Computed values

* orthorhombic TlGdMnS3 (Cmcm): r²SCAN+rVV10 manganese electric field gradient (Vzz) -4.28 ×10²¹ V/m², EFG asymmetry parameter η at the Mn site 0.35, magnitude of the Mn quadrupole coupling constant 34.1 MHz, highest-frequency Mn NQR line 10.0 MHz